Simulation summary

compound & system & method & remark & result \\
\hline
parallel bilayer of SnSe2 on HfSe2 midway between AbC AbC and AbC BcA stacking & site letters run upward, cations lowercase and anions uppercase, layers constrained to equal in-plane lattice constants & rev-vdW-DF2 & not checked against measurements; sensitive to the choice of valence shells & ΔE$_{stack}$ vs. AbC AbC 24.74 meV per unit cell; interlayer separation measured between the facing planes of atoms 3.164 Å \\
1L PtSe$_2$ on 1L SnS$_2$ in parallel orientation with AbC BcA registry & site letters run upward, cations lowercase and anions uppercase, layers constrained to equal in-plane lattice constants & DFT (LDA) & not checked against measurements & ΔE$_{stack}$ vs. AbC AbC 4.33 meV per unit cell; interlayer separation measured between the facing planes of atoms 2.759 Å; potential step ΔV (upper minus lower vacuum) 74.1 mV; interlayer shear frequency ω$_S$ in the rigid-layer model 20.8 cm^-1; ω$_{LBM}$ (rigid layers) 35.2 cm^-1 \\
parallel bilayer of ZrSe2 midway between AbC AbC and AbC BcA stacking & stacking order: bottom → top, anions: uppercase & HSE06-D3(BJ) on r2SCAN+rVV10 geometries & not checked against measurements; sensitive to the layer spacing, which this method didn't relax & ΔE$_{stack}$ vs. AbC AbC 47.70 meV per unit cell \\
a parallel bilayer of SnS2 on HfS2 in AbC CaB stacking & sites lettered from the bottom, anions in capitals, strained to a common lattice & HSE06-D3(BJ) on r2SCAN+rVV10 geometries & not checked against measurements; sensitive to the layer spacing, which this method didn't relax & ΔE$_{stack}$ vs. AbC AbC 111.18 meV per unit cell \\
parallel bilayer of PtSe2 on HfS2 with its upper layer shifted 1/6 of the cell's long diagonal from AbC CaB stacking & sites lettered from the bottom, anions in capitals, strained to a common lattice, AbC AbC is at 1/3 & r2SCAN+rVV10 & not checked against measurements & ΔE$_{stack}$ vs. AbC AbC 50.28 meV per unit cell; interlayer separation measured between the facing planes of atoms 3.447 Å; potential step ΔV (upper minus lower vacuum) 48.0 mV \\
a parallel bilayer of HfS2 with its upper layer shifted 7/12 of the cell's long diagonal from AbC CaB stacking & sites lettered from the bottom, anions in capitals, AbC AbC is at 1/3 & r2SCAN+rVV10 & not checked against measurements & ΔE$_{stack}$ vs. AbC AbC 23.36 meV per unit cell; interlayer separation measured between the facing planes of atoms 3.180 Å \\
a parallel bilayer of HfS2 on ZrS2 in AbC BcA stacking & sites lettered from the bottom, anions in capitals, strained to a common lattice & optB86b-vdW & not checked against measurements; sensitive to the choice of valence shells & ΔE$_{stack}$ vs. AbC AbC 26.59 meV per unit cell; interlayer separation measured between the facing planes of atoms 3.088 Å \\
parallel bilayer of SnS2 on ZrS2 with its upper layer shifted 5/12 of the cell's long diagonal from AbC CaB stacking & sites lettered from the bottom, anions in capitals, strained to a common lattice, AbC AbC is at 1/3 & r2SCAN+rVV10 & not checked against measurements & ΔE$_{stack}$ vs. AbC AbC 10.16 meV per unit cell; interlayer separation measured between the facing planes of atoms 3.085 Å; potential step ΔV (upper minus lower vacuum) 5.2 mV \\